Ba3IrC3N3 (P6_3/m), Va(N) center; DD-RSH-CAM; E(0/+) - E_VBM 0.90 eV; E_CBM - E(0/+) 0.59 eV; E(-/0) - E_VBM 1.16 eV; E_CBM - E(-/0) 0.33 eV
Sn2P2Se6 (P21/c), (011) surface, ending in Se over Sn, from the bulk band edges; r2SCAN+rVV10; ionization potential (IP) 5.52 eV
ruthenium (Ru), dilute Se impurity; DFT-r2SCAN (remark: it replaces Ru); E_sol relative to the pure solute element 1.98 eV; solution energy referenced to the solute chemical potential at saturation 2.77 eV; ΔV on adding the solute 2.6 Å³ per solute atom; E_bind of the solute with its most strongly bound neighboring vacancy 0.90 eV
Cr6ScGe6 (Amm2), (010) surface, top layer ScCr2Ge2, then 2 Ge; DFT-r2SCAN; workfunction 4.10 eV
Mg3SbN (Pm-3m), (100) surface, ending in half a plane of MgSb over Mg2N, from the bulk band edges; DFT-r2SCAN; electron affinity (EA) 3.44 eV
germanium (Ge), C(Ge)–Sn(Ge) pair; DFT-HSE06 (remark: shallow levels aren't counted); energetically favoured charge state throughout the gap 0 e
GaInCu2Se4 (I-4), (101) surface, top layer Se, then In, Se and Ga, from the bulk band edges; DFT-r2SCAN; ionization potential (IP) 5.10 eV
AgRbSe4 (P2_12_12_1), F(Se) center, 4a site at (0.19, 0.86, 0.1); r2SCAN+rVV10 with HSE06 band edges (remark: further charges may be stable); E(0/+) - E_VBM 0.38 eV; E_CBM - E(0/+) 1.57 eV; E(-/0) - E_VBM 0.90 eV; E_CBM - E(-/0) 1.05 eV
Hf3Sr2O8 (C2/m), Cl(O) center, site multiplicity 4, Wyckoff letter i, coordinates 0.4, 0, 0.54; r2SCAN with HSE06 band edges (remark: further charges may be stable); emission FWHM at room temperature for hole capture in charge state 0 0.67 eV
barium orthoborate (Ba3(BO3)2) (R-3c), (01-12) surface, top layer O, then Ba, from the bulk band edges; DFT-r2SCAN; ionization potential (IP) 4.77 eV
Nb3P (I-4), (101) surface, top layer 2 Nb, then NbP and, on the other side, top layer P, then Nb; DFT-r2SCAN; surface energy averaged over both terminations 2.38 J m-2; half the trace of the mean surface stress tensor (tensile positive) 2.1 N/m
Ge3Si13 (P1), B(Ge) center, 1a position (0, 0, 0), optimal growth conditions for forming this defect; r2SCAN with HSE06 band edges; formation energy E_f of the defect with charge 0 for a Fermi level at the top of the valence band 1.21 eV; formation energy E_f of the defect with charge -1 for a Fermi level at the top of the valence band 1.24 eV
Sr2Au2Bi (Cmmm), (041) surface, ending in Au over Sr2Bi; r2SCAN+rVV10; workfunction 3.02 eV
Sr4As2O (I4/mmm), (001) surface, top layer Sr, then As, from the bulk band edges; r2SCAN+rVV10; ionization potential (IP) 3.57 eV
Pb4NaCs3 (Cmcm), (010) surface, top layer Cs, then 2 Pb, from the bulk band edges; DFT-HSE06; ionization potential (IP) 2.39 eV
D024 ZrPd3 (P63/mmc), dilute Al solute; DFT-r2SCAN (remark: it replaces Zr); solution energy referenced to the solute chemical potential at saturation -0.15 eV; ΔV on adding the solute -6.0 Å³ per solute atom
Mn3As (Cmcm), one arsenic and one manganese atom with their lattice sites swapped, charge: 0; DFT-r2SCAN; formation energy of a pair of neighbouring anti-site defects 2.47 eV
Cd4Se3S (Pmn2_1), S(Cd) center, 2a site at (0, 0.83, 0.48); DD-RSH-CAM (remark: further charges may be stable); E(+/2+) - E_VBM 0.33 eV; E_CBM - E(+/2+) 1.92 eV; E(0/+) - E_VBM 0.77 eV; E_CBM - E(0/+) 1.48 eV; E(2-/0) - E_VBM 1.87 eV; E_CBM - E(2-/0) 0.38 eV
silicon (Si), Ge(Si)–Ge(Si) pair; DFT-HSE06; total magnetic moment in charge state 0 0 μB
α-quartz germanium dioxide (P3_121), Mg(Ge) center; DFT-HSE06 (remark: the host may rearrange around Mg_Ge(0)); total magnetic moment in charge state 0 0 μB
GaTeCl (Pnnm), Te on Ga's site; r2SCAN+rVV10 with HSE06 band edges (remark: further charges may be stable); no. of unpaired electrons for defect charge +3 0.00; no. of unpaired electrons for defect charge +1 0.00; no. of unpaired electrons for defect charge 0 1; no. of unpaired electrons for defect charge -1 0.00; no. of unpaired electrons for defect charge -2 1; no. of unpaired electrons for defect charge -3 0.00
CuP10 (P-1); r2SCAN+rVV10; calculated energy band gap of an isolated layer 1.41 eV; calculated Eg,dir (monolayer) 1.47 eV
BaCe2FeS5 (I4/mcm), (213) surface, ending in BaFeS over Ce and, on the other side, ending in S over BaFeS and CeS; DFT-r2SCAN; surface energy averaged over both terminations 0.72 J m-2; half the trace of the mean surface stress tensor (tensile positive) 0.3 N/m
CaGe2VO7 (C2), (001) surface, top layer O, then Ge, from the bulk band edges; r2SCAN+U; electron affinity (EA) 4.12 eV
Mn2La3Sb3O14 (R-3m), (10-14) surface, top layer a half-occupied layer of O, then 2 O and LaMn2Sb, from the bulk band edges; DFT-HSE06; ionization potential (IP) 5.55 eV
HfScCuSe4 (Imma), Mn(Hf) center; r2SCAN with HSE06 band edges; no. of unpaired electrons for defect charge 0 3; no. of unpaired electrons for defect charge -1 4; no. of unpaired electrons for defect charge -2 5
zinc-blende boron nitride, interstitial H (H(i)) diffusion, +1 charge state; DFT-HSE06; 3D migration barrier 0.37 eV
alpha-quartz SiO2 (P3221), As on Si's site next to C on O's site; DFT-r2SCAN (remark: As_Si–C_O(+1) can rearrange into a lower defect; As_Si–C_O can rearrange into a lower defect); E(0/+) - E_VBM 2.09 eV
Al3Pd2Ca (P6/mmm), (10-10) surface, top layer 2 Al, then Pd; DFT-r2SCAN; workfunction 4.47 eV
aluminum nitride (AlN), Zr(Al)–Va(Al) pair; DFT-HSE06 (remark: shallow levels aren't counted); highest thermodynamically stable charge state 2 e; minimum stable defect charge q -2 e
strontium stannate (SrSnO3) (Imma), Li(Sr) center; DD-RSH-CAM (remark: The perfect crystal gains by a distortion that a defect or a carrier set off in another calculation, so it is probably unstable at 0 K, and these numbers are for the undistorted form); ZPL energy for electron capture by the 0 charge state 2.91 eV; lattice relaxation energy for electron capture by the 0 charge state 1.34 eV; mean phonon energy of the q → q − 1 electron-capture transition with q = 0 49 meV; lower bound on the HR factor for electron capture at charge 0 27.1; classical barrier height Eb for radiationless electron capture at defect charge 0 0.46 eV; PL peak position for radiative electron capture by the 0 charge state 1.57 eV
Ca3Ga4 (Immm), (101) surface, ending in half a plane of Ca over Ca and Ga; DFT-r2SCAN; vertical relaxation of surface calcium (negative towards the centre of the slab) -0.40 Å